Calculations on tetragonal silver gallium telluride(110) in I-42d with r2SCAN yield a surface energy σ of 0.28 J/m².